Calculated properties

compound  space group  case  method  remark  mean density of states in a window of roughly ±0.4 eV centred on E_F [states/eV per atom]
molybdenum tin sulfide MoSn3S8  No. 166  Br replacing S (next to 3 Sn), 6.25% Br doping  MS2  doubtful  0.295